Simulation summary

* Ti3IrSi4 (space group Pm), -1.5% strain applied along the [100] axis: r²SCAN electronic DOS in a window of about ±0.2 eV centered on the Fermi energy 0.534 states/eV per atom, E(ε) − E(0) 2.421 meV/atom, uniaxial stress σ (positive in tension) -3.450 GPa
* In8N7As (space group Cm): PET-MAD-S 1.6 (machine-learned potential) bulk elastic modulus 120 GPa
* Ti2Si3C5 (space group P3m1), +0.8% strain applied along the [1-100] axis: GGA-PBE (remark: doubtful) directional harmonic mean hole mass ⟨1/mh*⟩⁻¹ 0.707 m0
* KSrNbBiO6 (space group F-43m): r²SCAN ΔEf -2.3 eV/atom
* CaCdHg6S8 (space group P-42m): LDA C44 17.84 GPa, ν (Hill average) 0.402, longitudinal acoustic velocity (polycrystalline average) 3.449 km s⁻¹, polycrystalline shear wave velocity 1.395 km s⁻¹, θD from elastic constants 160.2 K
* W3MoSe4Te4 (space group P3m1): rSCAN (remark: doubtful: it includes the strain energy of another functional's geometry) ΔEf -0.4 eV/atom
* KF (space group Fm-3m), +2% uniaxial strain along [001]: GGA-PBEsol lowest zone-centre optic mode frequency (negative when imaginary) 150.8 1/cm, mean electronic dielectric constant ε∞ 2.010, direction-averaged n(0) 1.418, double refraction (ne − no) -0.004 [measured: unstrained KF (Fm-3m): electronic permittivity 1.85, refractive index 1.352 (single crystal, at 589 nm, 298 K)]
* rock-salt rubidium iodide (space group Fm-3m): GGA-PBE εs 6 [measured: static permittivity 5 (NaCl type)]